Computed values

pyrite-type MgTe2 (Pa-3), +3% biaxial strain in the (111) plane, other dimensions held by DFT (PBEsol) (remark: without LO-TO splitting) => highest zone-center phonon 205 cm-1
Bi$_3$SbTe$_6$, free-standing 2D crystal, uniaxially strained by +1% along a shortest lattice vector by HSE06@PBE => calculated smallest direct gap 1.544 eV
silver nitrite (Imm2), uniaxial strain ε = +2.4% along [100] by PET-MAD-S 1.6+D3(BJ) (machine-learned potential) => energy relative to the unstrained cell 0.502 meV/atom, uniaxial stress, positive in tension 0.513 GPa
dicobalt silicide (P$\bar{6}$2m), at 5 gigapascals by DFT (PBE) => density of states within about 0.2 eV of the Fermi level 0.859 states/eV per atom, spin polarisation near the Fermi level -44.74 %, largest spin moment on one atom 1.020 μB
HfZrSiGeO8 (Imm2) by DFT (PBE) => electron effective mass 0.43 m_e
InBSF$_4$ (F$\bar{4}$3m) by DFT-LDA (remark: doubtful) => density of states within about 0.2 eV of the Fermi level 0.063 states/eV per atom
SnGeSSe, free-standing 2D crystal, uniaxially strained by +1% along a shortest lattice vector by DFT (PBEsol) => transverse strain in the plane -0.820 %
LaLuTa$_2$O$_8$ (C2) by MACE-MPA-0 (machine-learned potential) => volume 13.0 Å³/atom